Calculated properties

Within r2SCAN, SrTa<sub>2</sub>Sb<sub>2</sub>O<sub>11</sub> (space group Cm, No. 8) is found to have a formation energy from the elements of -2.37 eV atom⁻¹.
Within MACE-MPA-0+D3(BJ) (machine-learned potential), C16H12N8Se2 (space group P-1) is found to have a formation energy from the elements of 0.02 eV atom⁻¹.